At the r²SCAN with half a core hole level, an O atom (neighbours Ga at 1.81 Å (which has 4 O), In at 2.14 Å (6 O), In at 2.21 Å (5 O); 3.12 Å from the defect) at an O vacancy (charge 0; the missing O was bonded to 1 In, 1 Ga and 2 Zn; nearest metals Ga at 1.7 Å, Zn at 2.0 Å, In at 2.4 Å, Zn at 2.5 Å and Ga at 3.2 Å) in amorphous oxide with a metal composition of In:Ga:Zn = 3:2:1 (1 eV broadening, energy scale calibrated to ZnO's measured peak) (remark: such values missed their lab check; a learned potential made the glass) shows an O K-edge absorption onset at a cross section of 0.25 Mb of 531.76 eV, a normalized first moment of the O K-edge XAS spectrum over 528–548 eV of 538.47 eV, an O K-edge NEXAFS peak position (1st of 3) of 534.5 eV, an energy of the 2nd of 3 peaks in the O K-edge XANES of 537.6 eV and an O K-edge photoabsorption peak location (no. 3 of 3) of 543.0 eV. According to r²SCAN with half a core hole, an O atom (neighbours In at 2.15 Å (which has 5 O), In at 2.19 Å (5 O), In at 2.23 Å (5 O), In at 2.62 Å (5 O); 1.94 Å from the defect) at an O vacancy (charge 0; the missing O was bonded to 4 In; nearest metals In at 2.0 Å, In at 2.1 Å, In at 2.3 Å, In at 2.4 Å and In at 3.5 Å) in non-crystalline In-Zn oxide of metal composition In:Zn = 5:1 (1 eV broadening, energy scale calibrated to ZnO's measured peak) (remark: such values missed their lab check; a learned potential made the glass; it may ionize in a larger cell) has an O K-edge absorption onset at a cross section of 0.25 Mb of 530.62 eV, a normalized first moment of the O K-edge XAS spectrum over 528–548 eV of 537.58 eV, an O K-edge NEXAFS peak position (1st of 2) of 533.0 eV and an energy of the 2nd of 2 peaks in the O K-edge XANES of 537.8 eV.